{"formula": "Ba3Gd2Th5As10", "sg": "P-3m1", "xc": "r2SCAN+rVV10", "remark": "the magnetic order is undecided", "largest atomic moment [μB]": 7.06, "magnetisation [T]": 0.00, "size of the spin polarisation at Fermi level [%]": 0.0, "lead of parallel spins over the best other order [meV per magnetic atom]": -3}
{"formula": "TlV5S8", "sg": "C2/m", "xc": "DFT-PBEsol", "largest atomic moment [μB]": 0.31, "magnetisation [T]": 0.05, "size of the spin polarisation at Fermi level [%]": 18, "lead of parallel spins over the best other order [meV per magnetic atom]": 7}